DFT results

cobalt disilicide (Fm-3m), solute W atoms, chemical potentials bounded by the elemental phases or spontaneous vacancy formation, competing compounds not considered; optB86b-vdW on r²SCAN geometries (remark: the same calculation in r2SCAN missed its lab check; this route is in doubt); Q (V_Co mechanism, equilibrium, Co-rich, from the most stable site) 6.64 eV; equilibrium Ea for Co-vacancy-assisted diffusion from the ground-state site, Si-rich 3.36 eV